DFT results

SnBr<sub>2</sub> (space group #12) was studied in DFT-LDA, where its lowest optical phonon at the zone centre (negative if imaginary) equals 29.04 cm⁻¹. Within r²SCAN+D3(BJ), ordered HfSe<sub>0.5</sub>S<sub>1.5</sub> (space group #164) is found to have a formation energy of -1.80 eV/atom. Within optB88-vdW, Sr<sub>4</sub>AsSbBr<sub>2</sub> (space group #10) is found to have a volume of 34.8 Å³/atom. Within r2SCAN meta-GGA, SbGaO<sub>2</sub>S (space group #99) is found to have a volume of 15.5 Å³/atom. B2PAs (space group Pmc21) (-1.2% biaxial strain in the (001) plane) was studied in rSCAN, where its volume equals 12.3 Å³/atom. Within BEEF-vdW, Ti<sub>3</sub>Sn (space group #221) ((001) biaxial strain, ε = +0.8%) is found to have a lowest optical phonon at the zone centre (negative if imaginary) of 152.7 cm⁻¹. Al3P2As (space group I-4m2) was studied in r2SCAN meta-GGA, where its lattice constant a equals 3.917 Å, its lattice constant c equals 16.61 Å, its density equals 2.838 g/cm³, its mean distance to the nearest neighbour equals 2.389 Å, its shortest distance from Al to its first shell of neighbours equals 2.380 Å and its longest distance from Al to its first shell of neighbours equals 2.436 Å. Within DFT (PBEsol), La<sub>2</sub>Ag<sub>2</sub>SiAl (space group #156) is found to have a lowest optical phonon at the zone centre (negative if imaginary) of 75.92 cm⁻¹. YScCu<sub>4</sub> (space group #12) was studied in DFT (PBEsol), where its mean distance from the Cu site to its 10 nearest neighbours equals 2.765 Å. CsBC (space group #187) was studied in DFT (PBEsol) (remark: without LO-TO splitting), where its highest zone-center phonon equals 744 cm-1. Within DFT (PBEsol), InAl<sub>3</sub>As<sub>3</sub>P (space group #156) is found to have a formation energy of -0.38 eV/atom. Within r2SCAN meta-GGA, Fr<sub>2</sub>WOCl<sub>5</sub> (space group #107) (P = 4 GPa) is found to have a lowest optical phonon at the zone centre (negative if imaginary) of 43.42 cm⁻¹.